DFT results

At the HSE (33% exact exchange) defect energies in mass-action equations level, ZnO, doped with 10^18.3 cm⁻³ Li, grown at 1300 °C with anion share 1 shows an E_F(300 K) of 0.518 eV, a log10 of the compensating charge concentration in cm⁻³ of 17.86, a log10 dopant solubility [cm^-3] of 20.74 and a dopant supersaturation of -0.576 eV.
According to r²SCAN, GeO2 doped to 10^16 cm⁻³ with gallium, grown at 900 °C in 10^−0.5 bar of hydrogen with the anion chemical potential a fraction 1 of the way from the anion-poor to the anion-rich limit, and subsequently annealed at 900 °C (remark: hydrogen from H2 or its compound with the anion, whichever gives it the lower chemical potential) has an E_F(300 K) of 0.217 eV, a thermal ionisation energy of the acceptor of 0.112 eV and a log10 dopant solubility [cm^-3] of 20.20.